DFT results

Crystal, System, Theory, Result
"magnesium and silicon co-doped GaN, hexagonal BN-like polymorph with planarity enforced, 8.33% and 8.33% of cation sites respectively", "Ga₄₀Mg₄Si₄N₄₈ SQS supercell, one configuration, coherent with wurtzite (0001) at -2% biaxial strain", r2SCAN+rVV10, effective coordination number of Ga 3.1; average bond distance of Ga to its bonded neighbors 1.827 Å; effective coordination number of Mg 3.4; average bond distance of Mg to its bonded neighbors 1.929 Å; effective coordination number of Si 3.4; average bond distance of Si to its bonded neighbors 1.701 Å
tetragonal P42/nmc Hf₀.₂₅Zr₀.₇₅O₂ with Ga substituting 6.25% of the cation sites and charge-compensating vacancies on 1.56% of the O sites, "relaxed lattice parameters and positions (zero stress), one Zr₂₃Hf₇Ga₂O₆₃ SQS, no configurational averaging", r2SCAN+rVV10, effective coordination number of Ga 4.0; average bond distance of Ga to its bonded neighbors 1.892 Å; effective coordination number of Zr 6.6; average bond distance of Zr to its bonded neighbors 2.148 Å; effective coordination number of Hf 6.4; average bond distance of Hf to its bonded neighbors 2.127 Å
ZB GaN containing 4.17% zinc and 4.17% tin (cation basis), "relaxed lattice parameters and positions (zero stress), one Ga₄₄Zn₂Sn₂N₄₈ SQS, no configurational averaging", r2SCAN+rVV10, effective coordination number of Ga 4.0; average bond distance of Ga to its bonded neighbors 1.946 Å; effective coordination number of Sn 4.0; average bond distance of Sn to its bonded neighbors 2.049 Å; effective coordination number of Zn 4.0; average bond distance of Zn to its bonded neighbors 2.015 Å
rock salt GaN with Zn on 6.25% of the cation sites and W on 2.08% of the cation sites, "stress-free, one quasi-random Ga44Zn3WN48 cell", r2SCAN+rVV10, effective coordination number of Ga 5.9; average bond distance of Ga to its bonded neighbors 2.105 Å; effective coordination number of Zn 5.9; average bond distance of Zn to its bonded neighbors 2.180 Å; effective coordination number of W 5.2; average bond distance of W to its bonded neighbors 1.998 Å